Computed values

(001)-oriented tetragonal WPtAg surface in #129 | RPBE (remark: on (001), next to Ag) | RPBE energy barrier for dissociative chemisorption of H2(g): 1.56 eV | DFT-RPBE transition state energy for dissociative chemisorption of H2: 1.56 eV | RPBE energy of H2 fragments coadsorbed on neighboring sites: 1.11 eV
Ca2Sb2O7 in Fd-3m | HSE06 | calculated minimum vertical gap between the valence and conduction bands: 1.44 eV
MnNi3Sn2 in P-3m1, (0001) surface | r2SCAN | surface energy: 1.0 J m⁻²
Cd2TiTe4 in I-4 | HSE06 | calculated band-gap energy: 1.2 eV
monazite-type SrSeO4 | r2SCAN | formation energy from the elements: -1.9 eV per atom; vs experiment: formation enthalpy -1143 kJ/mol (298 K)
Mg15ZnS16 in Cmm2 | r2SCAN | clamped-ion permittivity ε∞ computed with the r2SCAN functional: 3.85
tetragonal LiBaN in #131 | r2SCAN | shear modulus G: 18 GPa | Young's modulus (Y): 48 GPa
monoclinic BaAg8S5 in #11 | HSE06 | calculated minimum vertical gap between the valence and conduction bands: 1.76 eV